DFT results

## bare TiN (100) substrate, surface Ti atom (bonded to 5 N, and to I of the adsorbate; level with the adsorbate-free surface's top heavy atom; one of 4 alike) beside intact adsorbed SiI4, θ = 0.86 nm⁻²
RPBE ΔSCF on r2SCAN+rVV10 geometries results
remark: its lab check passed, but had no case like this; partly dissociated, with a bond stretched by over 18%; at best metastable, as a reacted form is lower
ΔE$_{B}$(Ti 2p3/2) relative to the substrate line: 0.27 eV